First-principles data

Formula	Symmetry	Theory	Difference between the lowest direct and fundamental band gaps (E_dir − Eg) in DD-r2SCANH [eV]
Ag2ZnSiO4	Pc	DD-r2SCANH with spin-orbit coupling	0.11
PdGa5Al3O14	P1	DD-r2SCANH with spin-orbit coupling	0.07
MgAl2C2	P63mc	DD-r2SCANH	0.89
NaGeB3	Cmcm	DD-r2SCANH with spin-orbit coupling	0.00
pyrite-type GeN2	-	DD-r2SCANH with spin-orbit coupling	0.51
ordered Hf0.5Ti0.5O2	I41/amd	DD-r2SCANH with spin-orbit coupling	0.00
Ga2Si3O9	P-1	DD-r2SCANH with spin-orbit coupling	0.01
6H-silicon carbide	-	DD-r2SCANH	1.21
Cu2ThTi2O7	C2/m	DD-r2SCANH with spin-orbit coupling	0.00
delafossite copper aluminum oxide	R-3m	DD-r2SCANH with spin-orbit coupling	0.49
MgZnTeSe	R3m	DD-r2SCANH with spin-orbit coupling	0.00
Tl8TiO6	R-3	DD-r2SCANH with spin-orbit coupling	0.42
silver metagermanate	P212121	DD-r2SCANH with spin-orbit coupling	0.02
ordered Cd0.5Zn0.5In2Se2S2	Pm	DD-r2SCANH with spin-orbit coupling	0.00
antifluorite potassium oxide	Fm-3m	DD-r2SCANH	0.55
InAlTeO6	P-31c	DD-r2SCANH with spin-orbit coupling	0.13
silver sulfide bromide	Cmcm	DD-r2SCANH with spin-orbit coupling	0.01
Sr6BeTh6F30	R-3	DD-r2SCANH with spin-orbit coupling	0.04
GeS	Pm	DD-r2SCANH with spin-orbit coupling	0.20
AlRhO3	P63/mmc	DD-r2SCANH with spin-orbit coupling	0.11
SbAsSeS2	Pnma	DD-r2SCANH with spin-orbit coupling	0.02
cadmium tin phosphide chalcopyrite	-	DD-r2SCANH with spin-orbit coupling	0.00
LiCaB9	P4/mmm	DD-r2SCANH	0.05
LiZn2GaO4	I-4	DD-r2SCANH with spin-orbit coupling	0.00